Simulation summary

crystal; system; theory; remark; result
NH* on Pt(111); 1.29 nm² surface supercell; RPBE//rev-vdW-DF2; the surface itself rearranges; "mean formation energy per adsorbate (9.3 per nm², against NH3(g) and H2(g)) 1.64 eV; mean formation energy per adsorbate (11.7 per nm², against NH3(g) and H2(g)) 1.87 eV"
AlMe2(OiPr) adsorbed on Mo(110), with half a layer of O in threefold hollows (2×1); 0.89 intact molecules per nm²; vdW-DF2; at best metastable, as a reacted form is lower in r2SCAN+rVV10; shortest bond from adsorbate Al to surface O 1.89 Å
Co_3/CH₃–Si(111) (one CH₃ on each top-layer Si atom); lowest-energy 2D structure, lying flat; r²SCAN+rVV10; "may include a change of the surface itself; an atom lies within the surface; the flat form isn't level"; "shortest Co-Co distance within the cluster 2.59 Å; shortest distance to a surface H atom 1.89 Å; net Hirshfeld spin moment on the cluster 2.0 μB; adhesion energy against the free cluster frozen in this shape (positive if bound) 6.81 eV"
amorphous form of InGaZnO₄; "In atom (bonded to 4 O; 3.01 Å from the defect) at an O vacancy (charge +2; the missing O was bonded to 2 In and 1 Zn; nearest metals In at 2.2 Å, Ga at 2.4 Å, Zn at 2.7 Å, Ga at 3.0 Å and In at 3.0 Å)"; r²SCAN; "not checked against measurements; a learned potential made the glass; without the cell's charged background, about 0.2 eV higher per unit of positive charge; with the core hole its sign may differ"; "initial-state In 1s binding-energy shift (relative to its element's mean in the defect-free film) 0.55 eV; initial-state In 1s binding-energy shift (relative to the same atom without the defect) 0.46 eV"
elementary step Ru(CO)₄* → Ru(CO)₃* + CO* on Ru(0001) at an O precoverage of 7.9 nm⁻²; 1.02 nm² surface supercell; optB88-vdW//rev-vdW-DF2; this method puts whole depositions too far uphill; reaction energy (each species adsorbed separately) -0.17 eV
Sc-substituted wurtzite AlN (25% of all cation sites) with substitution limited to every second c-plane cation layer; stress-free Al₃₆Sc₁₂N₄₈ supercell, coherent polarization reversal via the layered hexagonal structure; GGA-PBEsol; not checked against measurements; "switching barrier 101.4 meV per formula unit; energy of the reversed state relative to the start, with the dopants left in place -0.1 meV per formula unit"
methylated a-SiO₂ slab modeling SiOCH, bearing 2.8 Si-CH₃ groups and 1.4 OH groups per nm²; "reaction O-H* + Ru(EtCp)2 → O-Ru(EtCp)* + EtCpH (Ru(EtCp)2 = bis(ethylcyclopentadienyl)ruthenium) at a full inhibitor layer of 1,3-diisopropylimidazol-2-ylidene (bound by IiPr + H* → C9H17N2*; 0.7 per nm²), 1.45 nm² surface unit cell"; HSE06-D3(BJ)//r²SCAN+rVV10; "not checked against measurements; one patch of a glass that a learned potential made; the slab may have a lower form"; "transition-state energy (relative to the separated reactants) 2.23 eV; activation barrier (from the adsorbed state) 3.13 eV; shift of the transition-state energy by the inhibitor (inhibited less uninhibited surface, each at its best site) 0.99 eV; reaction energy (from the separated reactants to the adsorbed products) 1.56 eV; reaction energy (from the separated reactants to the separated products) 2.75 eV"
the gas-phase dissociative electron attachment e⁻ + CClBr2 → CClBr + Br⁻; -; CCSD(T)//ωB97X-D3(BJ); not checked against measurements; thermochemical threshold energy at 0 K -1.10 eV
CH₃F/ε-TaN(101̄1) (N-terminated surface); -; detailed balance with unit sticking on rev-vdW-DF2; this method missed its lab check on binding energies; "log10 of the desorption rate constant in s⁻¹ (200 °C) 7.3; log10 of the desorption rate constant in s⁻¹ (300 °C) 8.6; log10 of the desorption rate constant in s⁻¹ (400 °C) 9.5"
hydrogen-passivated Si₀.₅Ge₀.₅(100)-2×1 surface (one H on each dimer atom); "C atom (in C9H24HfN3; bonded to 3 H and N; one of 3 alike) of the adsorbed product of the step Si-H* + Hf(NEtMe)4 → Si-Hf(NEtMe)3* + HNEtMe, adsorption density 0.82 nm⁻²"; r²SCAN ΔSCF on r²SCAN+rVV10 geometries; "not checked against measurements; one random arrangement of the alloy; the product may have lower forms"; "core-level C 1s binding-energy shift (relative to C bonded to 3 H and N in gaseous Hf(NEtMe)4) -0.44 eV; initial-state part of the C 1s shift (relative to C bonded to 3 H and N in gaseous Hf(NEtMe)4) 1.06 eV; final-state (screening) part of the C 1s shift (relative to C bonded to 3 H and N in gaseous Hf(NEtMe)4) -1.50 eV"
reactant complex of the gas-phase protolysis Rh(acac)(cod) + N2H4 → Rh(NH2NH)(cod) + Hacac; "singlet; Hacac: acetylacetone (enol), acac: acetylacetonate, cod: 1,5-cyclooctadiene"; r²SCAN-D4//ωB97X-D3(BJ); not checked against measurements; enthalpy at 298 K relative to the separated reactants -28.9 kJ/mol
Ir(111) with 3.9 F/nm² on the terrace; etch step *IrF3 + *F → IrF4(g) (the Ir is an adatom, and takes F from the terrace), surface unit cell of 1.02 nm²; r²SCAN+rVV10; "not checked against measurements; the open-shell product is less sure"; "reaction energy (to the separated products) 3.16 eV; desorption energy of the gaseous product 2.66 eV; desorption energy of the gaseous product (from its lowest adsorbed form found) 2.75 eV"
amorphous In-Ga-Zn oxide (In:Ga:Zn = 2:3:1); "O vacancy (charge +1; the missing O was bonded to 1 In, 2 Ga and 1 Zn; nearest metals Ga at 1.8 Å, Ga at 2.3 Å, In at 2.3 Å, Zn at 2.8 Å and Ga at 3.4 Å)"; r²SCAN; "not checked against measurements; a learned potential made the glass; this form is never the stable one in HSE06"; "standard deviation of the whole ESR pattern from In, Ga and H hyperfine splittings 94.9 mT; standard deviation of the whole ESR pattern from In, Ga and H hyperfine splittings (without the nucleus that adds most) 63.7 mT; participation ratio of the spin (as a share of a cell of about 170 atoms) 0.043"
splitting of the silicon–oxygen bond of SiF₃-OGe(OH)₃, a cluster mimicking the oxide formed from SiGe, by a water molecule in aqueous solution; associative mechanism, in pure water, 3 extra water molecules treated explicitly; r²SCAN-D4/SMD//B3LYP-D4; this method missed its lab check; "Gibbs energy barrier at 25 °C (largest rise from the reactants or any minimum reached first) 27.9 kJ/mol; log10 of the Eyring rate per bond in s⁻¹ (25 °C, in pure water) 7.9"
CH₂CHI/Rh(111); -; optB88-vdW//rev-vdW-DF2; "the same calculation in rev-vdW-DF2 missed its lab check; some starts fell apart, so it may be short-lived"; "adsorption energy (negative if bound) -2.00 eV; formation energy (against CH4(g), HI(g) and H2(g)) 0.82 eV"
monoclinic hafnium oxide; interstitial Sn, at the energy minimum of the migration path; r²SCAN; "a rival form or path lies close; not checked against measurements"; "relaxation volume (charge +4, Fermi level at the valence band top) 14.3 Å³; relaxation volume (charge +4, Fermi level at the conduction band bottom) 17.7 Å³"
dissociative attachment of a free electron to SbH₂Cl (gas phase, products SbH₂⁻ and Cl); -; ωB97M-V//ωB97X-D3(BJ); not checked against measurements; thermochemical threshold energy at 0 K 1.88 eV
OH-terminated amorphous Al₂O₃ (7.2 OH nm⁻²); "reaction C3H9OSi* + H* → C3H10OSi at a full inhibitor layer of (dimethylamino)trimethylsilane (bound by SiMe3(NMe2) + H* → SiC3H9* + C2H7N; 2.7 per nm²), 1.11 nm² surface unit cell"; r²SCAN+rVV10; "one patch of a glass that a learned potential made; the slab has a lower form"; "Bader charge of the reacting Al atom at the transition state 2.59 e; Bader charge of the reacting H atom at the transition state 0.64 e"
bare W(110); "reaction [CHO2]* + MoCl5 → Cl* + [CHO2]MoCl4* at a full inhibitor layer of HCOOH (bound by HCOOH → CHO2* + ½ H2; 7.4 per nm²), 1.48 nm² cell, gas at 10 Pa"; transition-state theory on optB88-vdW//r²SCAN+rVV10; "not checked against measurements; the product can fall back, so it assumes a further step that takes 1 s; with estimated vibrations"; "log10 of the net rate per site in s⁻¹, ignoring competing reactions (250 °C) -5.4; log10 of the net rate per site in s⁻¹, ignoring competing reactions (400 °C) -4.8; log10 of the net rate per site in s⁻¹, ignoring competing reactions (550 °C) -6.3"
InMe3 adsorbed on bare Pd(111); coverage 0.95 per nm², reacted: split into InCH3 (on Pd) and 2 × CH3 (on Pd), 2 In-C bonds opened; vdW-DF2; -; shortest bond from adsorbate In to surface Pd 2.67 Å
interstitial O at the asymmetric 52.2° grain boundary (3 -4 0)/(2 -11 10) (Σ75) in fcc Cu; site ranked 1 of 96 from the most stable by a learned potential, 1.04 solute atoms per nm²; r²SCAN + Landauer transport; "this method missed its lab check on pure metals' clean boundaries; may depend on the cell's size"; "specific resistance added to the clean boundary's 0.084 fΩ m²; specific resistance 0.280 fΩ m²; mean electron reflection probability 24.6 %; Landauer conductance per area 0.8805 ×10¹⁵ S/m²"
amorphous In-Ga-O with In:Ga = 1:1; "O atom (bonded to 2 In and 1 Ga; 2.67 Å from the defect) at interstitial H (charge -1; as a hydroxyl; nearest metals In at 2.4 Å, Ga at 2.5 Å, In at 2.5 Å, In at 2.7 Å and Ga at 3.0 Å)"; r²SCAN; "such values missed their lab check; a learned potential made the glass; metals trap two of the electrons, and in HSE06 such forms are almost never as stable as charge +1; includes a lasting rearrangement of the glass"; "quadrupole coupling C_Q of ¹⁷O 4.47 MHz; field-gradient asymmetry η 0.24"
CH₃CH* fragmentation step giving CH₃* + CH* on a TiN(100) slab with an N/Ti mixed termination; -; harmonic transition-state theory on optB88-vdW//rev-vdW-DF2; the same calculation in rev-vdW-DF2 missed its lab check on barriers; "log10 of the forward rate constant in s⁻¹ (200 °C) 0.0; log10 of the forward rate constant in s⁻¹ (300 °C) 2.3; log10 of the forward rate constant in s⁻¹ (400 °C) 4.0; log10 of the backward rate constant in s⁻¹ (300 °C, per site at unit coverages) 4.9"
a-InGaZnO (In:Ga:Zn = 4:2:3); "In atom (bonded to 5 O; 3.57 Å from the defect) at an O vacancy holding two H (charge +2; as one H on metal and a hydroxyl; the missing O was bonded to 2 In and 2 Ga; nearest metals Ga at 1.8 Å, Ga at 2.2 Å, In at 2.4 Å, In at 2.5 Å and Zn at 3.5 Å)"; LAK on r²SCAN geometries; "such values missed their lab check, which had only other elements; a learned potential made the glass"; quadrupole coupling C_Q of ¹¹⁵In -159 MHz
pair of (110)-oriented C11b WSi₂ crystals joined through 7 atomic (111) planes of B1-structure TaN with N termination; lowest layer named first, shared in-plane supercell holding 3:7:3 surface cells, peak strain 3.4%, angle between close-packed rows across the lower interface 19°, across the upper 19°; PBEsol + SOC + Landauer transport; "the same calculation in r2SCAN missed its lab check on sharp joins of pure metals; an idealized interface; a layer is distorted or partly rebuilt; sensitive to the cell, as the crystal has few channels; a lower structure may exist"; "specific resistance 30.4 fΩ m²; mean electron reflection probability 80.5 %; Landauer conductance per area 0.02650 ×10¹⁵ S/m²"
gas-phase reaction GaCl2(OPh) → GaCl2 + OPh; -; a collision-limit estimate on ωB97M(2)//PBE0-D3(BJ); not checked against measurements; "log10 of an upper bound on the high-pressure rate constant in s⁻¹ (200 °C) -13.5; log10 of an upper bound on the high-pressure rate constant in s⁻¹ (300 °C) -7.8; log10 of an upper bound on the high-pressure rate constant in s⁻¹ (400 °C) -3.7"
amorphous In-Zn oxide (In:Zn = 1:3); "O atom (bonded to 2 In and 2 Zn; 3.51 Å from the defect) at interstitial H (charge -1; as H on metal; nearest metals Zn at 1.6 Å, Zn at 1.7 Å, In at 2.7 Å, Zn at 2.7 Å and In at 2.8 Å)"; HSE06 on r²SCAN geometries; "such values missed their lab check; a learned potential made the glass; usually not the lowest form at this charge"; quadrupole coupling C_Q of ¹⁷O 3.75 MHz
the gas-phase reaction Hf(vinyl)(NMe2)3 → Hf(NMe2)3 + vinyl; -; a collision-limit estimate on ωB97M(2)//PBE0-D3(BJ); not checked against measurements; "log10 of an upper bound on the high-pressure rate constant in s⁻¹ (200 °C) -23.0; log10 of an upper bound on the high-pressure rate constant in s⁻¹ (300 °C) -15.7; log10 of an upper bound on the high-pressure rate constant in s⁻¹ (400 °C) -10.6"
aqueous conversion of [Zr(C5H7O2)(OH)3(H2O)] (distorted octahedral, singlet, ligand bound by 2 carbonyl O) to [Zr(C5H7O2)(OH)3] (trigonal bipyramidal, singlet, ligand bound by 2 carbonyl O); "balanced by liquid water; ligand, in any protonation state: acetylacetonate"; PBE0-D3(BJ)/SMD//B3LYP-D4 with no outer waters; not checked against measurements; standard Gibbs energy change at 25 °C 13.0 kJ/mol
(Al, Sb) co-doped rutile TiO₂ with 2 Al and 2 Sb on Ti sites in 8 formula units; lowest arrangement found, stress-free, space group Cmmm, the ideal rutile cell's axes a ≤ b; DFT-LDA; "the same calculation in r2SCAN+rVV10 missed its lab check; undoped rutile TiO2 comes out much too soft"; "soft-mode frequency along a 200 cm-1; soft-mode frequency along b 200 cm-1; soft-mode frequency along c 137 cm-1; soft-mode share of the ionic permittivity along a 0.16; soft-mode share of the ionic permittivity along b 0.16; soft-mode share of the ionic permittivity along c 0.68"
gaseous Si(CH2SiMe3)F3; name: trifluoro(trimethylsilylmethyl)silane; ωB97M-V//ωB97X-D3(BJ); the ion is at best metastable; "Si 3p share of the extra electron's orbital in the relaxed anion 41 %; Si 3s share of the extra electron's orbital in the relaxed anion 24 %; F 2p share of the extra electron's orbital in the relaxed anion 18 %; share of the extra electron's orbital in the relaxed anion that lies outside the free atoms' occupied shells 9 %; root-mean-square radius of the extra electron's orbital in the relaxed anion 1.9 Å"
OH-terminated a-MoO₃ (4.1 OH/nm²) as a model for molybdenum native oxide; "MoO2Cl2 adsorbed on a full inhibitor layer of 3-hexyne (bound by hexyne + H* → C6H11*; 2.7 per nm²), less one molecule per cell,, 1.46 nm² surface unit cell"; HSE06-D3(BJ)//r²SCAN+rVV10; "not checked against measurements; one patch of a glass that a learned potential made"; molecular adsorption energy (negative if bound) -0.78 eV